DFT results

Ca2HfSnO6 in C2/m
functional: SevenNet-0+D3(BJ) (machine-learned potential)
mean atomic volume: 12.8 Å³/atom